{"compound": "tetragonal Sr6AgIn", "space_group": "I4/mmm, no. 139", "system": "+0.75% [110] uniaxial strain", "method": "MACE-MPA-0 (machine-learned potential)", "atomic volume [Å³/atom]": 43.7}
{"compound": "RbAgF6", "space_group": "R-3", "method": "HSE06", "atomic volume [Å³/atom]": 16.8}
{"compound": "tetragonal Sr4Cd5La", "space_group": "P4/mmm, no. 123", "method": "PBEsol", "atomic volume [Å³/atom]": 30.9}
{"compound": "TaCr2MnO8", "space_group": "Cm", "method": "r2SCAN", "atomic volume [Å³/atom]": 11.6}
{"compound": "trigonal NpH3", "space_group": "P-3m1, no. 164", "system": "biaxially strained by +3.6% in the (0001) plane", "method": "r2SCAN", "atomic volume [Å³/atom]": 10.6}
{"compound": "cubic SiTe2", "space_group": "Pa-3, no. 205", "system": "-0.8% [111] uniaxial strain", "method": "HISS", "atomic volume [Å³/atom]": 25.0}
{"compound": "orthorhombic YLu2Sc3Pd6", "space_group": "Immm, no. 71", "system": "-0.5% [001] uniaxial strain", "method": "PET-OMat-S (machine-learned potential)", "atomic volume [Å³/atom]": 19.5}
{"compound": "cubic CrRh3", "space_group": "Pm-3m, no. 221", "system": "biaxially strained by +2% in the (001) plane", "method": "mBEEF", "remark": "doubtful", "atomic volume [Å³/atom]": 13.6}
{"compound": "tetragonal V2PdCu", "space_group": "P4/mmm, no. 123", "method": "r2SCAN", "atomic volume [Å³/atom]": 13.1}
{"compound": "monoclinic BaTi2TlO6", "space_group": "Cm, no. 8", "method": "SevenNet-l3i5 (machine-learned potential)", "atomic volume [Å³/atom]": 16.5}
{"compound": "hexagonal CaRh3Ga2", "space_group": "P6/mmm, no. 191", "method": "PET-MAD-S 1.6 (machine-learned potential)", "atomic volume [Å³/atom]": 17.1}
{"compound": "trigonal HfNbSnS6", "space_group": "P-31c, no. 163", "method": "r2SCAN+D3(BJ)", "atomic volume [Å³/atom]": 22.0}
{"compound": "rhombohedral Ru3AlCo3", "space_group": "R3m, no. 160", "method": "r2SCAN", "remark": "not the ground state; doubtful", "atomic volume [Å³/atom]": 12.9}
{"compound": "cubic LiNbPtZn", "space_group": "F-43m, no. 216", "method": "LAK", "atomic volume [Å³/atom]": 15.1}
{"compound": "tetragonal La3Mg4Y", "space_group": "P4/mmm, no. 123", "method": "r2SCAN", "atomic volume [Å³/atom]": 30.5}
{"compound": "rhombohedral GaBPAs", "space_group": "R3m, no. 160", "method": "BEEF-vdW", "atomic volume [Å³/atom]": 17.5}